r2SCAN meta-GGA gives LaB₆ (No. 221) ([001] axis strained uniaxially by -1.5%) a calculated density of 4.791 g/cm^3, an average nearest-neighbor distance of 1.849 Å, a minimum distance from La to its nearest neighbors of 3.031 Å, a maximum distance from La to its first-shell neighbors of 3.050 Å and a strain averaged over the two transverse directions of 0.077 %. As measured, unstrained LaB6 (cubic, Pm-3m) has a density of 4.76 g/cm³ (298 K).
DFT (PBE) predicts that InGaAlAs₃ (No. 156) has a calculated density of 4.717 g/cm^3, an average nearest-neighbor distance of 2.512 Å, an a-axis length of 4.166 Å, a unit-cell parameter c of 10.22 Å and a mean bond length between the As site and its 4 nearest neighbours of 2.554 Å.